Simulation summary

Hf (space group P63/mmc), N trapped at a vacancy, vacancies in equilibrium, under 1 bar of N2, if no compound forms by RPBE on rescaled r2SCAN geometries (remark: not checked against measurements; a site further from the vacancy may bind it more; beyond the dilute limit, so only a formal value) -> log10 of the nitrogen solubility (atoms per host atom) at 100 °C 6.5, log10 of the nitrogen solubility (atoms per host atom) at 400 °C 2.0, log10 of the nitrogen solubility (atoms per host atom) at 800 °C 0.0
W (space group Im-3m), N at an interstitial site (N_i), P_NH3 = P_H2 = 1 bar, solid solution only, compounds not considered by RPBE on rescaled r2SCAN geometries (remark: the same calculation in r2SCAN missed its lab check on heats of solution) -> log10 of the nitrogen solubility (atoms per host atom) at 100 °C -29.4, log10 of the nitrogen solubility (atoms per host atom) at 400 °C -15.5, log10 of the nitrogen solubility (atoms per host atom) at 800 °C -8.9
Al3Sc (space group Pm-3m), N at an interstitial site (N_i), 1 bar N2 atmosphere, in the absence of compound formation by r²SCAN (remark: not checked against measurements; beyond the dilute limit, so only a formal value) -> log10 of the nitrogen solubility (atoms per host atom) at 100 °C 4.4, log10 of the nitrogen solubility (atoms per host atom) at 400 °C 0.4, log10 of the nitrogen solubility (atoms per host atom) at 800 °C -1.3
Pd2Si (space group P-62m), N at an interstitial site (N_i), P_NH3 = P_H2 = 1 bar, solid solution only, compounds not considered by PBEsol on rescaled r2SCAN geometries (remark: not checked against measurements) -> log10 of the nitrogen solubility (atoms per host atom) at 100 °C -37.5, log10 of the nitrogen solubility (atoms per host atom) at 400 °C -20.2, log10 of the nitrogen solubility (atoms per host atom) at 800 °C -12.0
Ru (space group P6_3/mmc), N bound to a monovacancy, equilibrium vacancies, 1 bar NH3 + 1 bar H2, compound formation excluded by r2SCAN+rVV10 on rescaled r2SCAN geometries (remark: not checked against measurements) -> log10 of the nitrogen solubility (atoms per host atom) at 100 °C -53.2, log10 of the nitrogen solubility (atoms per host atom) at 400 °C -28.7, log10 of the nitrogen solubility (atoms per host atom) at 800 °C -17.2
Fe (space group Im-3m), interstitial N, ferromagnetic, under 1 bar each of NH3 and H2, if no compound forms by RPBE (remark: this method missed its lab check on heats of solution; beyond the dilute limit, so only a formal value) -> log10 of the nitrogen solubility (atoms per host atom) at 800 °C -1.9
Pt (space group Fm-3m), interstitial N, under 1 bar of N2, if no compound forms by PBEsol on rescaled r2SCAN geometries (remark: the same calculation in r2SCAN missed its lab check on heats of solution; run without spin, though r2SCAN would give the crystal moments) -> log10 of the nitrogen solubility (atoms per host atom) at 100 °C -31.7, log10 of the nitrogen solubility (atoms per host atom) at 400 °C -19.5, log10 of the nitrogen solubility (atoms per host atom) at 800 °C -13.9
Mo (space group Im-3m), N at an interstitial site (N_i), P_NH3 = P_H2 = 1 bar, solid solution only, compounds not considered by PBEsol on rescaled r2SCAN geometries (remark: the same calculation in r2SCAN missed its lab check on heats of solution) -> log10 of the nitrogen solubility (atoms per host atom) at 100 °C -14.5, log10 of the nitrogen solubility (atoms per host atom) at 400 °C -7.2, log10 of the nitrogen solubility (atoms per host atom) at 800 °C -3.6
NiAl (space group Pm-3m), N at an interstitial site (N_i), 1 bar N2 atmosphere, in the absence of compound formation by RPBE on rescaled r2SCAN geometries (remark: not checked against measurements) -> log10 of the nitrogen solubility (atoms per host atom) at 100 °C -29.3, log10 of the nitrogen solubility (atoms per host atom) at 400 °C -18.1, log10 of the nitrogen solubility (atoms per host atom) at 800 °C -12.8